First-principles data

GaN, (B_{Ga}–As_{N}) defect complex, charge +1, Cs symmetry, local vibrational mode: the highest of 7 by r²SCAN → harmonic vibrational frequency shift on substituting ¹⁰B for the defect's ¹¹B 23.1 cm⁻¹, ν_harm(¹⁵N) − ν_harm(¹⁴N) for substitution of one N at a distance of 1.57 Å from the defect B -4.4 cm⁻¹
4H-SiC (P6_3mc, no. 186), (Si_{C}–Si_{C}) defect complex, 4H polytype, charge 0, Cs symmetry, local vibrational mode: the 2nd highest of 5, mainly a stretch of Si-Si, in a phonon gap by r²SCAN (remark: its lab check passed, but had no case like this) → isotopic shift Δν in the harmonic approximation (³⁰Si relative to ²⁸Si at the Si atom of the defect) -6.8 cm⁻¹, isotopic shift of the harmonic frequency on replacing a neighboring ²⁸Si with ³⁰Si -9.7 cm⁻¹
rhombohedral LaAlO3, (Si_{Al}–N_{O}) defect complex, charge +4, C1 symmetry, local vibrational mode: the 4th highest of 5 found about its light atoms by r²SCAN (remark: its lab check passed, but had no case like this) → harmonic wavenumber shift Δν for ¹⁵N-for-¹⁴N substitution at the defect's nitrogen atom -9.7 cm⁻¹
GaP, (H_{i}–N_{P}) defect complex, charge +1, C3v symmetry, local vibrational mode: the 4th highest of 4 by r²SCAN → harmonic frequency shift on replacing the defect's hydrogen with deuterium -8.5 cm⁻¹, harmonic H/D frequency ratio with the defect's H replaced by D 1.020, harmonic wavenumber shift Δν for ¹⁵N-for-¹⁴N substitution at the defect's nitrogen atom -8.8 cm⁻¹
InP, (P_{In}–Mg_{In}) defect complex, charge -1, C1 symmetry, local vibrational mode: the 11th highest of 14 found about its light atoms, in a phonon gap by r²SCAN (remark: its lab check passed, but had no case like this; further local modes may be missing) → Δω_harm (²⁴Mg → ²⁶Mg at the defect Mg) -0.6 cm⁻¹
GaAs, (Li_{i}–Mg_{Ga}) defect complex, charge 0, C2v symmetry, local vibrational mode: the 4th highest of 6 by r²SCAN → harmonic frequency shift on replacing the defect's ⁷Li with ⁶Li 0.5 cm⁻¹, Δω_harm (²⁴Mg → ²⁶Mg at the defect Mg) -10.1 cm⁻¹
MgO, (Na_{Mg}–N_{O}) defect complex, charge +4, Cs symmetry, local vibrational mode: the 2nd highest of 3 by r²SCAN (remark: its lab check passed, but had no case like this) → harmonic wavenumber shift Δν for ¹⁵N-for-¹⁴N substitution at the defect's nitrogen atom -14.9 cm⁻¹
ZnO, (Si_{Zn}–Cu_{Zn}) defect complex, charge +2, C1 symmetry, local vibrational mode: the 3rd highest of 4, mainly a stretch of O-Si by r²SCAN (remark: its lab check passed, but had no case like this) → isotopic shift Δν in the harmonic approximation (³⁰Si relative to ²⁸Si at the Si atom of the defect) -11.9 cm⁻¹, ¹⁶O → ¹⁸O isotope shift of the harmonic frequency for an O atom 1.67 Å from the defect Si atom -10.9 cm⁻¹
bixbyite In2O3 (Ia-3), N on O's site next to Zn on In's site, charge +4, C1 symmetry, local vibrational mode: the 4th highest of 4 found about its light atoms, in a phonon gap by r²SCAN (remark: its lab check passed, but had no case like this; the defect has a further local mode, which wasn't calculated) → harmonic wavenumber shift Δν for ¹⁵N-for-¹⁴N substitution at the defect's nitrogen atom -1.2 cm⁻¹
baddeleyite-type HfO2, (Y_{Hf}–C_{O}) defect complex, charge +2, at a 3-fold site of O, C1 symmetry, local vibrational mode: the 2nd highest of 2, mainly a stretch of O-C by r²SCAN (remark: its lab check passed, but had no case like this) → harmonic isotope shift ν(¹³C) − ν(¹²C) for substitution of the defect C atom -21.5 cm⁻¹, ¹⁶O → ¹⁸O isotope shift of the harmonic frequency for an O atom 1.43 Å from the defect C atom -14.2 cm⁻¹
zinc-blende GaSb (F-43m), Si on Sb's site next to Te on Sb's site, charge 0, Cs symmetry, local vibrational mode: the 3rd highest of 3 by r²SCAN → isotopic shift Δν in the harmonic approximation (³⁰Si relative to ²⁸Si at the Si atom of the defect) -9.2 cm⁻¹
A-type La2O3, (H_{i}–Al_{La}) defect complex, charge +1, C1 but nearly Cs symmetry, local vibrational mode: the 2nd highest of 7, a bend or wag of H across its bond to O by r²SCAN → harmonic frequency shift on replacing the defect's hydrogen with deuterium -220.3 cm⁻¹, harmonic H/D frequency ratio with the defect's H replaced by D 1.377, ¹⁶O → ¹⁸O isotope shift of the harmonic frequency for an O atom 0.97 Å from the defect H atom -1.0 cm⁻¹